DFT results

## Cr1 Se6 V3 in P-1
r²SCAN results
u_rms(Cr) along a at 298 K: 0.088 Å
rms displacement of Cr along the b axis at 298 K: 0.087 Å
root-mean-square displacement of chromium along the c axis at 298 K: 0.086 Å
u_rms(V) along a at 298 K: 0.098 Å
rms displacement of V along the b axis at 298 K: 0.104 Å
root-mean-square displacement of vanadium along the c axis at 298 K: 0.095 Å

## Cu2 Ga2 Se3 Te1 in C2, conduction electrons
r2SCAN + spin-orbit coupling results
remark: The undoped crystal's own electrons and holes change the coefficient by 10 μV/K or more up to 10¹⁸ per cm³ at 900 K, and the second set's often at heavier doping and lower temperature too. Those values hang on the gap, and on giving electrons and holes the same relaxation time. r2SCAN usually makes a gap too narrow. HSE06 gives these bands a gap of 1.22 eV
S (600 K, doping 1e+18 cm⁻³): -271 uV/K
S (600 K, doping 1e+19 cm⁻³): -115 uV/K
S (600 K, doping 1e+20 cm⁻³): -55 uV/K